DFT results

According to ωB97M-V/SMD//B3LYP-D4 with no outer waters, [PtCl2(OH)3(H2O)]⁻(aq) (singlet octahedral complex) has a Wiberg index W_Pt–Cl of 0.45, a lowest Pt–OH Wiberg bond index of 0.49, a largest Pt–O(hydroxo) Wiberg bond index of 0.61 and a Pt–OH₂ bond order (Wiberg) of 0.26.